Formula  Space group  System  Theory  Energy relative to the unstrained cell [meV/atom]  Uniaxial stress, positive in tension [GPa]
GaB3Sb2As2  Cm  +2% uniaxial strain along [010], other dimensions held  PET-OMAD-S (machine-learned potential)  3.646  3.175